Calculated properties

formula; system; functional; remark; quadrupole coupling C_Q of ⁷¹Ga [MHz]
amorphous InGaZnO4 of low density (5.53 g/cm³); "Ga atom (bonded to 4 O; 2.83 Å from the defect) at interstitial H (charge -1; as a hydroxyl; nearest metals Ga at 2.4 Å, In at 2.6 Å, In at 2.8 Å, Ga at 2.8 Å and In at 2.8 Å)"; HSE06 on r²SCAN geometries; "such values missed their lab check; a learned potential made the glass; the structure isn't a minimum in HSE06; metals trap two of the electrons, and in HSE06 such forms are almost never as stable as charge +1; includes a lasting rearrangement of the glass"; -11.1